Simulation summary

epsilon-Fe2N-type W$_2$C, titanium substitutional on tungsten (TiW), doped with 16.7% titanium | SCAN | density of states within about 0.4 eV of the Fermi level 0.417 states/eV per atom
MoAs (space group P63/mmc), P substituting for As, 6.25% P | PBE | density of states within about 0.4 eV of the Fermi level 0.479 states/eV per atom
orthorhombic BiSbS$_3$ (space group No. 62), two-dimensional (2D) nanosheet, number of layers: 2 | PET-MAD-S 1.6+D3(BJ) (machine-learned potential) | cleavage energy 0.5 J/m²
ordered TaRhTe$_{0.5}$S$_{3.5}$, two-dimensional (2D) nanosheet | PBE (remark: doubtful) | ionization potential 5.4 eV